DFT results

With HSE12s, we obtain for Ge3N8SiZn4 in P1 (remark: doubtful: it includes the strain energy of another functional's geometry) a mixing enthalpy with respect to Pna21 ZnSiN2 and Pna21 ZnGeN2 of 3.716 meV/atom.